Simulation summary

Crystal & Symmetry & Case & Method & V/N [A^3/atom] \\
\hline
AsCdFHg & P-6m2 & - & PBE+D3(BJ) & 23 \\
C3Hf2N2NbZr2 & Imm2 & -3% biaxial strain in the (100) plane & PBEsol & 11 \\
ordered In0.5Sc0.5N & P3m1 & - & PW91 & 15 \\
MoS2TaTe2 & P-6m2 & - & PBE+D3(BJ) & 21 \\